Calculations on neutral interstitial Hf (Hfᵢ) in orthorhombic HfLi₂Cs₂Se₄ (space group C222) (simulation box of 36 atoms) with r2SCAN yield a computed largest energy gap near the Fermi level of 2.234 eV and a computed highest occupied to lowest unoccupied eigenvalue gap of 0.356 eV. With PET-OMat-S (machine-learned potential), we obtain for monoclinic Ag₂Sr₂Ge (space group C2/c) (remark: without LO-TO splitting) a maximum zone-center phonon frequency (no LO-TO splitting) of 136 1/cm. With r2SCAN, we obtain for Ti4CoCu3 (space group P4mm) an electronic density of states near the Fermi level (within about 0.4 eV) of 0.853 states/eV per atom. Calculations on monoclinic Ni₃Fe₂ (space group C2/m) with HSE06 yield a formation energy from the elements of -0.2 eV/atom. Calculations on rhombohedral Sc₂PAs (space group R-3m) with HISS yield an electronic density of states near the Fermi level (within about 0.2 eV) of 0.067 states/eV per atom. Calculations on Ca-site Pd (Pd_Ca) in cubic CaSiO₃ perovskite (1 in every 8 substituted) with TPSS yield a net spin magnetic moment per cell of 2 μ_B and a largest local magnetic moment (spin contribution) of 1.283 μ_B. Calculations on tetragonal Cu₂MnMgS₄ (space group I-42m) with PBEsol yield a volume per atom of 18 Å³ per atom. With PBEsol, we obtain for a neutral S-on-Te antisite in MgZn5S5Te (space group P3m1) (48-atom cell, from the pure elements) a defect formation energy of -1.3 eV. With PBEsol, we obtain for a (110) film of NiAl5 (about 8 Å thick, with Co for the outermost Al) an average nearest-neighbor distance of 2.308 Å, a geometric thickness (center to center of the outermost atoms) of 5.573 Å and a substituent–host nearest-neighbor distance in the film of 2.267 Å. With r2SCAN, we obtain for Pb substituting for Sb in Pd6SiSb2 (space group P31m) (1 in 12) a unit-cell edge length a of 7.002 Å, a c-axis length of 3.488 Å, a mean dopant-site bond length (CN = 9) of 2.840 Å and a change in cell volume per atom of 0.069 %. Calculations on trigonal Zn₂LaSrSi₂ (space group P-3m1) with WC yield a formation energy from the elements of -0.6 eV/atom. Calculations on the (10-10) surface of Pd6Sb2P (space group P-62m) (12.0 Å film) with HSEsol yield an electronic density of states near the Fermi level (within about 0.2 eV) of 0.354 states/eV per atom.